First-principles data

Within r²SCAN, BaOsO3 (Pm-3m) is found to have an optical transmission window width above the lowest-energy plasmon of 1.57 eV, a bandwidth of hyperbolic dispersion of 0.00 eV, a C* of 20, a CIE L* of 31, a CIELAB red–green component of -6 and a CIE b* of -19.
Within PBEsol, LaNiHg$_2$ (Cmcm, orthorhombic) is found to have an ω$_{ln}$ of 9.7 meV and a twice the first moment of the Eliashberg function α²F(ω) of 41 meV².
KW$_4$O$_8$ (I4/m, tetragonal) was studied in r²SCAN, where its net spin moment equals 0.00 μB per atom.
Mg$_2$Ru$_2$Ge (P4/mbm, tetragonal) was studied in r²SCAN, where its bandwidth of hyperbolic dispersion equals 0.25 eV, its C* equals 14, its CIE L* equals 78, its CIELAB red–green component equals 1, its CIE b* equals 14 and its smallest principal plasma frequency ħω_p equals 2.99 eV.
ZrHg (P4/mmm, tetragonal) was studied in r2SCAN+rVV10, where its abs((N_↑ − N_↓)/(N_↑ + N_↓)) at E$_F$ equals 22 %.
Within r²SCAN, Zr$_3$Ir (I$\bar{4}$2m, tetragonal) is found to have a net spin moment of 0.06 μB per atom.
Within r2SCAN+rVV10, Ba$_3$SbN (R3m, rhombohedral) is found to have an atomic volume of 32.8 Å³/atom.
Within PBE0, Li$_2$CuCoO$_4$ (R$\bar{3}$m, rhombohedral) is found to have a DFT-PBE0 energy gap E$_g$ of 3.05 eV.
sodium calcium orthosilicate (Na$_2$CaSiO$_4$) (Pc, monoclinic) was studied in PBEsol, where its net spin moment equals 0.00 μB per atom.
Within r2SCAN+D4, IrTe$_6$I$_3$ (R$\bar{3}$c, rhombohedral) is found to have an electron band mass of 0.30 m_0.
CsBrF (I4/mmm, tetragonal) was studied in r2SCAN+rVV10, where its ρ equals 4.31 g/cc, its formation energy with respect to competing phases equals -20 meV atom⁻¹ and its atomisation energy per atom equals 3.05 eV/atom.
Within isotropic Eliashberg theory in PBEsol, SrIr2SiP (I4mm) is found to have a superconducting transition temperature from isotropic Eliashberg theory of 0.0 K.